DFT results

Within HSE06+D3, PbSnTeSe (space group R3m) (remark: without LO-TO splitting) is found to have a highest phonon wavenumber at q = 0 (without LO–TO splitting) of 133 cm-1. Within r²SCAN0, monoclinic Na$_3$Lu(PO$_4$)$_2$ (space group C2/m) (remark: without LO-TO splitting) is found to have a highest phonon wavenumber at q = 0 (without LO–TO splitting) of 1203 cm-1.